Calculated properties

Task: estimate the HSE06-D3(BJ)//r2SCAN+rVV10 result for the reaction NH2* + H* → NH* + H2(g) (elimination from an adsorbed fragment; the group's H leaves with the other site's H, and its N atom bonds to that site) at two bonded surface atoms (In-NH2 and N-H) on otherwise clean InN(10-10) (1.61 nm² cell) (remark: not checked against measurements; a higher saddle may lie on the way; the surface rearranged as it relaxed).
Answer: activation barrier 4.10 eV and reverse barrier (from an intermediate) 1.32 eV

Q: What does one-shot HSE06 on r2SCAN+rVV10 orbitals and geometries give for a free-standing (1̄11) slab of monoclinic (P21/c) HfO₂ with 6 cation layers (each face with 2 H₂O taken up, 2 Al-for-Hf substitution plus 1 O vacancy per 44 Å² cell, subsurface dopants in the second cation layer) (remark: the same calculation in r2SCAN+rVV10 missed its lab check)?
A: The segregation energy from the film's middle (negative if favorable) is -0.323 eV per Al.

Q: What does HSEsol give for La on Al's site in alpha-Al2O3 (R-3c) (in its lowest form at each charge) (remark: not checked against measurements)?
A: The relaxation volume (charge 0) is 17.4 Å³, the slope of the formation energy with tensile biaxial strain in the (001) plane (charge 0) is -611 meV/% and the slope of the formation energy with tensile strain under uniaxial stress along [100] (charge 0) is -215 meV/%.

Q: What does r2SCAN + transition-state theory give for H_i defect in amorphous In-Ti oxide, cation ratio In:Ti = 5:1 (N = 155 atoms, sample 3) (remark: a learned potential made the glass; the activation energy is too high, to judge by measurements on In-Ga-Zn oxides)?
A: The activation energy of the defect's diffusivity (charge +1, 100 to 400 °C) is 1.18 eV and the log10 of the diffusivity's Arrhenius prefactor in cm²/s (charge +1, 100 to 400 °C) is -2.2.

Task: estimate the ωB97X-D3(BJ) result for MoH₂(O)Cl₂ + SiH₄ → MoH₃(O)Cl + SiH₃Cl (gas-phase ligand exchange).
Answer: Mo-Cl distance (reacting bond in the first reactant) 2.27 Å, Mo-Cl Mayer bond order (reacting bond in the first reactant) 1.02, Hirshfeld charge on the Mo in the first reactant 0.71 e, Si-H distance (reacting bond in the second reactant) 1.48 Å, Si-H Mayer bond order (reacting bond in the second reactant) 0.96 and Hirshfeld charge on the Si in the second reactant 0.29 e

Task: estimate the rev-vdW-DF2 result for the band of the Si-O stretch of OH bonded to Si (mixed with the rock of CH3 bonded to C; motion of the slab's own bonds; the higher in wavenumber of 2 such; 2 modes per cell) at the reacting site after the step O-SiMe3* + ZnEt2 → O-ZnEt* + SiMe3Et (earlier: SiMe3(NMe2) binds at O-H and loses NMe2 as HNMe2) on low-cristobalite SiO₂(101) (single-silanol coverage: 4.9 nm⁻²) (1.6 nm² supercell) (remark: not checked against measurements; the product may have lower forms).
Answer: infrared intensity (per cell, field normal to the surface) 29 km/mol

Q: What does RPBE on rescaled r2SCAN geometries give for cleavage on the (001) plane of Mo₂C (Pbcn, No. 60) (ζ-Fe₂N type, a < c < b, cut through an atomic plane with its atoms shared between the two faces, both faces C-terminated) (remark: not checked against measurements)?
A: The relaxed work of separation (both faces together, in the 1×1 cell) is 5.83 J/m².

Q: What does binary-encounter-Bethe (BEB) theory on G0W0 levels//ωB97X-D3(BJ) give for gaseous TaCl2Br2 (name: dibromodichlorotantalum) (remark: not checked against measurements)?
A: The electron-impact ionization rate coefficient (Maxwellian electrons, kT = 2 eV) is 6.8e-16 m³/s, the electron-impact ionization rate coefficient (Maxwellian electrons, kT = 3 eV) is 5.1e-15 m³/s, the electron-impact ionization rate coefficient (Maxwellian electrons, kT = 5 eV) is 3.2e-14 m³/s and the electron-impact ionization rate coefficient (Maxwellian electrons, kT = 10 eV) is 1.5e-13 m³/s.